DFT results

Task: estimate the rev-vdW-DF2 on r2SCAN+rVV10 geometries result for the reaction Ga-O + H2O → Ga-OH + H-O of one molecule with one Ga-O bond in InGaZnO4 with an amorphous structure (at a 1.84 Å scissile bond chosen as representative, where the attacked gallium has 4 O ligands and the leaving oxygen binds 2 Ga and 1 Zn at 115° and 122° to the bond) (remark: barely checked against measurements; a learned potential made the glass; other bonds change too; probably about 0.2 eV too low, to judge by coupled cluster on molecules; the search is unsure in glasses with a metal; includes the molecule's move from another atom, where it may react more easily; the attacked bond doesn't fully break; a higher saddle may lie on the way).
Answer: activation barrier ΔE‡ referenced to the molecule's most stable precursor state at the bond 1.14 eV

Task: estimate the r2SCAN+rVV10 result for the reaction Mg-O + NH3 → Mg-NH2 + H-O of one molecule with one Mg-O bond in MgSiO3 with an amorphous structure (at a representative 2.09 Å Mg–O bond, with the attacked Mg coordinated by 5 O, and the leaving O by 1 Si and 3 Mg at 91°, 95° and 104° to that bond) (remark: barely checked against measurements; a learned potential made the glass; other bonds change too; probably about 0.2 eV too low, to judge by coupled cluster on molecules; the search is unsure in glasses with a metal; includes the molecule's move from another atom, where it may react more easily; a higher saddle may lie on the way).
Answer: activation barrier ΔE‡ referenced to the molecule's most stable precursor state at the bond 0.57 eV

Task: estimate the HSE06-D3(BJ)//r2SCAN+rVV10 result for the reaction B(C2H5)3(g) → B(C2H5)2* + C2H5* (dissociative adsorption; B(C2H5)2 goes to the N atom and C2H5 to the Ga atom) at two top atoms that face each other across a trough (bare Ga and bare N) on clean (10-10) surface of GaN (cell cross-section 1.32 nm² parallel to the surface) (remark: r2SCAN+rVV10 missed its lab check on barriers).
Answer: transition-state energy relative to the adsorbed state 0.55 eV, relative energy of the transition state (zero = separated reactants) -1.24 eV, reverse barrier height Eb,rev 0.81 eV and overall energy barrier (largest rise from any state to a later one) 0.55 eV

Q: What does ωB97M-V//r2SCAN+rVV10 give for the etch step (*O)2SiF2 + HCl(g) + H2O(g) → (*O)SiClF2 + *OH + H2O(g) (HCl breaking the Si-O back bond, with H2O as the proton's relay; once the site has reacted with 1 HF) on hydroxylated α-cristobalite SiO2(101) with 4.9 single silanols per nm² (simulation cell with a 1.63 nm² cross-section parallel to the surface) (remark: r2SCAN+rVV10 missed its lab check on barriers; a higher saddle may lie on the way; the saddle covers only a later part of the step; the saddle covers only part of the step)?
A: The ΔE‡ relative to the adsorbed state is 0.96 eV.

Q: What does PBE0-D3(BJ) on r2SCAN+rVV10 geometries give for the reaction In-O + NH3 → In-NH2 + H-O of one molecule with one In-O bond in amorphous In2O3 (at one 2.24 Å bond picked as typical, with the attacked In bonded to 6 O, and the leaving O to 4 In at angles of 99°, 100° and 103° to the bond) (remark: barely checked against measurements; a learned potential made the glass; other bonds change too; probably about 0.2 eV too low, to judge by coupled cluster on molecules; the search is unsure in glasses with a metal; includes the molecule's move from another atom, where it may react more easily; the attacked bond doesn't fully break)?
A: The activation barrier ΔE‡ referenced to the molecule's most stable precursor state at the bond is 0.82 eV.

Q: What does rev-vdW-DF2//r2SCAN+rVV10 give for the reaction SiH4(g) → SiH3* + H* (dissociative adsorption) at two atoms of one trimer (bare As and bare As) on clean InAs(111)B-2×2 (1.92 nm² cell) (remark: r2SCAN+rVV10 missed its lab check on barriers)?
A: The transition-state energy relative to the adsorbed state is 1.86 eV, the relative energy of the transition state (zero = separated reactants) is 1.60 eV and the overall energy barrier (largest rise from any state to a later one) is 1.86 eV.

Q: What does rev-vdW-DF2//r2SCAN+rVV10 give for the etch step (*Ge)(*GeH)2GeBr + H2O(g) → (*Ge)(*GeH)GeBr(OH) + *GeH2 (H2O breaking the Ge-Ge chain bond) on Ge(110), with one H on each top Ge atom (1.36 nm² cell) (remark: r2SCAN+rVV10 missed its lab check on barriers)?
A: The intrinsic activation barrier (referenced to the adsorbed reactants) is 2.48 eV, the transition state energy ETS referenced to the free reactants is 2.26 eV and the back-reaction barrier is 0.96 eV.

Q: What does r2SCAN+rVV10 give for the reaction O-H* + O-AlMe(OiPr)* → (O)2Al(OiPr)* + CH4 (later ligand exchange; following O-H* + AlMe2(OiPr) → O-AlMe(OiPr)* + CH4; the grafted Al is bonded to one O and one OH of the surface) on non-crystalline Ta2O5 with 4.7 surface OH per nm² (cell cross-section 1.27 nm² parallel to the surface) (remark: this method missed its lab check on barriers; may be largely strain; one patch of a glass that a learned potential made)?
A: The barrier height is 0.86 eV and the ΔE‡_rev (adsorbed products) is 1.40 eV.